First-principles data

Crystal, Symmetry, Method, Remark, Energy of mixing from PtAgPb and PtAgMg in the Imma structure [meV/atom]
Pt₄Ag₄MgPb₃, Pmm2, DFT (PBE), doubtful: it includes the strain energy of another functional's geometry, -3.453